{"formula": "Ga5PAs4", "sg": "R3m", "xc": "DFT (LDA)", "hole effective mass (harmonic mean over directions) [m0]": 0.074}
{"formula": "InGaNAs", "sg": "I212121", "xc": "SevenNet-0 (machine-learned potential)", "Voigt–Reuss–Hill shear modulus [GPa]": 18.22, "E_VRH [GPa]": 49.78, "Poisson's ratio (Voigt–Reuss–Hill average)": 0.366, "empirically predicted hardness HV [GPa]": 2.750, "longitudinal wave velocity of the polycrystalline aggregate [km/s]": 3.857, "vt (polycrystal) [km/s]": 1.772}
{"formula": "Ag2CuSn", "sg": "P3m1", "case": "at p = 2.5 GPa", "xc": "DFT-PBEsol", "volume [Å³/atom]": 17.1}
{"formula": "CsH2PO4", "sg": "P21", "case": "-1.6% biaxial strain in the (001) plane", "measured": "unstrained CsH2PO4 (P21/m): static permittivity 6.15 (285 K, at 9.5 GHz)", "xc": "DFT-PBEsol", "total (electronic + ionic) dielectric constant": 7.6}